Simulation summary

Within LAK on r²SCAN geometries, an O atom (bonded to 2 In, 1 Ga and 1 Zn at 1.92 to 2.31 Å) in InGaZnO4 (amorphous, low density, 5.53 g/cm³) (quenched, defect-free, sample ID 2) (remark: such values missed their lab check; a learned potential made the glass) is found to have a quadrupole coupling C_Q of ¹⁷O of 3.90 MHz.